{"formula": "TaCoNi2", "sg": "I4/mmm", "xc": "EAM (force field)", "volume [Å³ per atom]": 12.0}
{"formula": "MgGe3S2Se2", "sg": "R-3m", "xc": "DFT (PBEsol)", "ΔH_f [eV/atom]": -0.53}
{"formula": "Ag5Cr", "sg": "C2/m", "xc": "DFT (PBEsol)", "ΔH_f [eV/atom]": 0.20}
{"formula": "HgPd5", "sg": "C2/m", "xc": "HSE06 hybrid DFT", "volume [Å³ per atom]": 15.8}
{"formula": "Cd3Au4Mn", "sg": "I4/mmm", "xc": "MACE-MPA-0 (machine-learned potential)", "elastic constant C44 [GPa]": 39.40, "ν (Hill average)": 0.413, "longitudinal sound velocity v_l (polycrystalline) [km s⁻¹]": 2.926, "shear sound speed (polycrystalline) [km s⁻¹]": 1.125, "Debye characteristic temperature from elastic data [K]": 142.8}
{"formula": "AgY2", "sg": "P-62m", "case": "at 1 GPa", "xc": "r2SCAN meta-GGA", "volume change [%]": -1.691}
{"formula": "TiRuCu", "sg": "I4mm", "xc": "DFT (PBEsol)", "bulk modulus B [GPa]": 194}
{"formula": "C7H6N2O8", "sg": "C2", "xc": "HSE06+D3(BJ)", "calculated bandgap energy [eV]": 3.35}
{"formula": "bixbyite-type iron(III) oxide", "experiment": "Fe2O3 (maghemite): saturation moment per atom = 0.472 μB (powder)", "xc": "PBEsol+SOC", "net magnetic moment μ [μB per atom]": 1.54}
{"formula": "CuNi5", "sg": "P-6m2", "case": "+1.5% biaxial strain in the (0001) plane", "xc": "DFT (PBEsol)", "strain energy per atom [meV/atom]": 5.962, "mean in-plane normal stress in the tension-positive convention [GPa]": 5.601}
{"formula": "CoRh2Ge", "sg": "I4/mmm", "xc": "DFT (PBEsol)", "elastic constant C12 [GPa]": 179.3, "elastic constant C13 [GPa]": 207.4, "elastic constant C33 [GPa]": 314.6, "elastic constant C44 [GPa]": 120.2, "largest local spin magnetic moment μ_spin [μ_B]": 1.648, "ν (Hill average)": 0.336}
{"formula": "Hf5Zn", "sg": "P4/mmm", "xc": "MACE-MPA-0 (machine-learned potential)", "bulk modulus B [GPa]": 113}
{"formula": "Ag3Au2Y3", "sg": "P-62m", "xc": "DFT (PBEsol)", "volume [Å³ per atom]": 21.9}
{"formula": "Ga2Ca2O5", "sg": "Ima2", "case": "-1.2% uniaxial strain along [010]", "xc": "r2SCAN meta-GGA", "a [angstrom]": 14.72, "b lattice parameter [angstrom]": 5.522, "lattice parameter c [angstrom]": 5.371, "ρ [g/cm3]": 4.557, "average nearest-neighbor distance [angstrom]": 1.974, "distance from gallium to the closest atom in its first coordination shell [angstrom]": 1.825}
{"formula": "MgHg2Te3", "sg": "P-3m1", "xc": "HSE06 hybrid DFT", "remark": "without LO-TO splitting", "highest-frequency Γ mode without LO–TO splitting [cm^-1]": 187}
{"formula": "GaMg6Ba2Si2", "sg": "Cm", "xc": "DFT (PBEsol)", "electronic DOS in a window of about ±0.4 eV centered on the Fermi energy [states/eV per atom]": 0.460}
{"formula": "Ga4Cu2S6IBr", "sg": "P1", "case": "at 1.5 GPa", "xc": "r2SCAN meta-GGA", "electron effective mass m* [m₀]": 0.26}
{"formula": "Mo3Ti", "sg": "Fm-3m", "case": "+3% biaxial strain in the (111) plane", "xc": "DFT (PBEsol)", "electronic DOS in a window of about ±0.2 eV centered on the Fermi energy [states/eV per atom]": 0.804, "average band velocity magnitude at E_F [10⁵ m/s]": 5.516, "strain energy per atom [meV/atom]": 24.08, "mean in-plane normal stress in the tension-positive convention [GPa]": 8.874}
{"formula": "C50H48N6Se2", "sg": "P-1", "xc": "rVV10", "remark": "without LO-TO splitting", "highest-frequency Γ mode without LO–TO splitting [cm^-1]": 3172}
{"formula": "RuCoP2", "sg": "P21/m", "xc": "vdW-DF2", "electronic DOS in a window of about ±0.2 eV centered on the Fermi energy [states/eV per atom]": 0.358}
{"formula": "Ba6Ni5O15", "sg": "R32", "case": "+2% biaxial strain in the (10-10) plane, other dimensions held", "xc": "r2SCAN meta-GGA", "net magnetic moment μ [μB per atom]": 0.08}
{"formula": "InSbTe3", "sg": "Cmc21", "xc": "vdW-DF-C09", "remark": "doubtful: it includes the strain energy of another functional's geometry", "ΔH_f [eV/atom]": -0.19}
{"formula": "TiSnPtSe6", "sg": "P312", "case": "at 6 GPa", "xc": "r2SCAN+rVV10", "a [angstrom]": 6.297, "lattice parameter c [angstrom]": 5.566, "ρ [g/cm3]": 7.259, "average nearest-neighbor distance [angstrom]": 2.535, "distance from titanium to the closest atom in its first coordination shell [angstrom]": 2.550, "longest center-to-vertex distance in the Ti coordination polyhedron [angstrom]": 2.550}
{"formula": "In5N2As2Sb", "sg": "R3m", "case": "+1% uniaxial strain along [0001]", "xc": "r2SCAN meta-GGA", "volume [Å³ per atom]": 24.2}